Computed values

Pt5TlSi (P4/mmm); DFT-r2SCAN; density of states at the Fermi energy 0.43 per eV per atom